Calculated properties

Q: What does r2SCAN+rVV10 give for Br4 O2 Os1 Rb2 (I4/mmm, #139)?
A: The ΔEf is -1.3 eV atom⁻¹.

Q: What does r2SCAN meta-GGA give for Ag2 Cu1 F6 (P21/c, #14)?
A: The ΔEf is -1.5 eV atom⁻¹.

Task: estimate the r2SCAN meta-GGA result for C3 Co2 Ni1 Sc3 (Cccm, #66).
Answer: ΔEf -0.4 eV atom⁻¹

Task: estimate the r2SCAN meta-GGA result for Mn2 Sb2 Sr1 (I41md, #109).
Answer: ΔEf -0.7 eV atom⁻¹

Q: What does r2SCAN meta-GGA give for RbCrH2S (Cmcm)?
A: The ΔEf is -0.6 eV atom⁻¹.

Q: What does r2SCAN meta-GGA give for IrO(OH) (Pmn21)?
A: The ΔEf is -0.8 eV atom⁻¹.

Q: What does r2SCAN meta-GGA give for F1 K3 O4 Se1 (I4/mcm, #140)?
A: The ΔEf is -1.9 eV atom⁻¹.

Task: estimate the DFT (PBE) result for CeAu4In2 (I4/mmm).
Answer: ΔEf -0.4 eV atom⁻¹